Calculated properties

When Ir(EtCp)(chd) adsorbed on Ir(100) (chd: 1,3-cyclohexadiene) is calculated with optB88-vdW//rev-vdW-DF2 (remark: the same calculation in rev-vdW-DF2 missed its lab check; an adsorbed state has a lower form, perhaps behind a barrier), the adsorption energy E<sub>ads</sub> (negative = bound) is -1.70 eV and the ΔE<sub>f</sub> (vs. Ir(s), CH<sub>4</sub>(g), H<sub>2</sub>(g)) is 12.50 eV.

We ran HSE06-D3//r²SCAN+rVV10 on GaMe3 adsorbed on α-cristobalite SiO2(101) with 4.9 Cl per nm² (coverage 0.61 per nm², intact) (remark: not checked against measurements; at best metastable, as a reacted form is lower in r2SCAN+rVV10) and found that its adsorption energy (negative if bound) is -0.44 eV.

When acetylacetone (enol) adsorbed on fluorinated α-Al2O3(1-102), with 8.2 terminal F and 8.2 bridging F per nm² (coverage 0.82 per nm², intact) is calculated with HSE06-D3//r²SCAN+rVV10 (remark: not checked against measurements; the surface is metastable, as it has a lower form; a bond of the surface opens), the adsorption energy (negative if bound) is -2.57 eV.

When the Al(CH<sub>3</sub>)<sub>2</sub>Cl/RhAl(110) adsorption system (Al/Rh-terminated, precovered with 15.8 Rh atoms nm⁻²) (1.01 nm² cell) is calculated with rev-vdW-DF2 (remark: this method missed its lab check on clean surfaces; an adsorbed state may be short-lived; it may split as it lands), the adsorption energy E<sub>ads</sub> (negative = bound) is -2.42 eV and the adsorption energy difference from the bare surface (positive if weaker) is -0.80 eV.